Simulation summary

| formula | space group | case | theory | remark | formation energy [eV] |
|---|---|---|---|---|---|
| cobalt zirconium silicide (Co6ZrSi4) | P-6m2 | neutral silicon-site vacancy (6-fold site), relative to the pure elements, supercell of 33 atoms | LDA | doubtful: it includes the strain energy of another functional's geometry | 4.48 |
| Nb7Ru intermetallic | I4/mmm | neutral niobium-site vacancy (site 1 of 3), 32-atom host supercell, Nb-rich regime | PET-OMat-S (machine-learned potential) | - | 2.28 |
| magnesium hafnium oxide (MgHfO3) | R-3 | neutral antisite magnesium on the hafnium sublattice, relative to the pure elements, supercell of 70 atoms | PBEsol | - | 7.70 |
| Mg2SiO4 | I-42d | neutral silicon self-interstitial, relative to the pure elements, supercell of 56 atoms | vdW-DF2 | doubtful: it includes the strain energy of another functional's geometry | 6.85 |
| Mg6ZnAl intermetallic | C2/m | neutral zinc self-interstitial, relative to the pure elements, supercell of 32 atoms | HSE06 | doubtful: it includes the strain energy of another functional's geometry | 1.08 |
| ordered Ga0.25Al0.75P0.75As0.25 | Pm | neutral arsenic-site vacancy, relative to the pure elements, supercell of 32 atoms | MACE-MPA-0 (machine-learned potential) | - | 2.95 |
| Ca2IrCuN | P4/mmm | neutral N vacancy, 30-atom cell, from the pure elements | PBEsol | - | 3.08 |
| niobium molybdenum selenide (NbMoSe4) | - | neutral niobium-site vacancy in a sheet, relative to the pure elements, supercell of 36 atoms | PET-OMAD-S (machine-learned potential) | - | 6.42 |